| Crystal | Space group | System | Method | Remark | Lowest phonon scattering resonance frequency (sharp or broad) from phase-shift analysis [THz] |
|---|---|---|---|---|---|
| rhombohedral indium gallium zinc oxide | R3m | Sn incorporated on the Ga sublattice, ordered model, charge +1 | r2SCAN + T-matrix | not checked against measurements; the defect's scattering is probably a little low; a charged defect's resonance can depend on the cell's size; the real, disordered material conducts heat much less well | 4.1 |